Computed values

| Crystal | Space group | Functional | Formation enthalpy [eV per atom] |
|---|---|---|---|
| Cu2MnGeO4 | Pmn21 | r2SCAN+U | -1.37 |
| HfV2C (hafnium vanadium carbide) | I4/mmm | DFT (r2SCAN) | -0.48 |